Computed values

Within HSE06 hybrid DFT, Li4TaNb3O12 [R3] (remark: doubtful: it includes the strain energy of another functional's geometry) is found to have an excess enthalpy over a mechanical mixture of R3c LiNbO3 and R3c LiTaO3 of 1.773 meV/atom.